DFT results

- 2,2,6,6-tetramethyl-3,5-heptanedione (enol) adsorbed on amorphous SiO2 with 4.1 Si-CH3 per nm², coverage 0.34 per nm², intact: ωB97M-V//r²SCAN+rVV10 (remark: not checked against measurements; one small patch, and a learned potential made the glass; at best metastable, as a reacted form is lower in r2SCAN+rVV10) electronic adsorption energy ΔE<sub>ads</sub>, exothermic negative -0.82 eV
- amorphous oxide with a metal composition of In:Ga:Zn = 3:1:2, O atom (bonded to 2 In, 1 Ga and 1 Zn; 3.33 Å from the defect) at interstitial H (charge +1; as a hydroxyl; nearest metals In at 2.5 Å, Zn at 2.5 Å, Zn at 2.5 Å, Ga at 2.7 Å and Ga at 3.0 Å): r2SCAN (remark: such values missed their lab check; a learned potential made the glass) NQCC C_Q for ¹⁷O 2.31 MHz, EFG tensor asymmetry 0.74
- cleavage of the AlH<sub>2</sub>–PH<sub>3</sub> bond in gas-phase AlH<sub>2</sub>(PH<sub>3</sub>): r²SCAN-D4//ωB97X-D3(BJ) (remark: not checked against measurements) BDE at 0 K 0.70 eV
- near-interface oxygen vacancy in a-SiO<sub>2</sub>/a-InGaZnO<sub>4</sub>, 6.4 Å into the amorphous InGaZnO4 from interface 1: TASK (remark: one site in one model; the glass itself may hold the carrier; a nearby site is lower; a lower state of another sort isn't counted; a lower structure may be missing; the same calculation in HSE06 missed its lab check) thermodynamic transition level ε(+2/0) relative to the valence band maximum of amorphous InGaZnO<sub>4</sub> 1.89 eV
- RuAl (ruthenium monoaluminide) (Pm-3m, No. 221), in shear on (110) along [1-10], other stresses relaxed: r2SCAN ΔV/V<sub>0</sub> at shear strain γ = 1.4% 0.0 %, ΔV/V<sub>0</sub> at shear strain γ = 3.5% 0.0 %, ΔV/V<sub>0</sub> at shear strain γ = 7% 0.2 %, ΔV/V<sub>0</sub> at shear strain γ = 10.5% 0.4 %, ΔV/V<sub>0</sub> at shear strain γ = 14% 0.8 %, ΔV/V<sub>0</sub> at shear strain γ = 17.5% 1.2 %
- sapphire (aluminum(III) oxide), ruthenium hopping between interstitial positions, path: the lowest for long-range travel within one plane, charge +1: PBEsol (remark: a rival form or path lies close; the supercell may bias an open shell's anisotropy; not checked against measurements) slope of migration energy vs. tensile biaxial strain in the (001) plane -20 meV/%, smallest signed change in migration barrier per unit tensile strain over all orientations, uniaxial stress along [100] -65 meV/%, (∂E<sub>m</sub>/∂ε)_max over orientations, uniaxial stress along [100], tension positive 37 meV/%
- La<sub>2</sub>Rh<sub>3</sub>Si<sub>5</sub> (Ibam, No. 72), r2SCAN structure, axes c < a < b: LAK ballistic conductance per unit area across the (111) plane 0.316 ×10¹⁵ S/m²
- C adatom on Cu(111): RPBE//rev-vdW-DF2 (remark: the same calculation in rev-vdW-DF2 missed its lab check) formation energy w.r.t. CH<sub>4</sub>(g) + H<sub>2</sub>(g) 4.22 eV